Crystal; Case; Theory; Remark; Result
a shorted capacitor of wurtzite Al0.75Sc0.25N (0001) between N-ended ZrN(111) electrodes; 8 cation planes thick, ordered alloy with zigzag chains of the rarer cation, rock-salt ZrN strained to fit the film, single domain, at the interface that the polarization points toward; r²SCAN+rVV10; "not checked against measurements; an electrode reconstructed; an interface reacted"; "interface distance d from the film's terminal cations to the electrode's first atomic layer 1.98 Å; buckling of the interfacial electrode plane 0.09 Å; net charge of the nearer electrode half by Bader partitioning, normalised to interface area -4.86 e/nm²; average atoms-in-molecules (AIM) charge q(N) of the film's outermost nitrogen -2.25 e; max. height of film N above the film's terminating cation layer -0.49 Å"
an isolated pair of neutral Rb and Re atoms; lowest electronic state found, spin-unrestricted; scalar-relativistic r²SCAN; -; "net unpaired electron count at an internuclear distance of 2.8 Å 4; net unpaired electron count at an internuclear distance of 3 Å 4"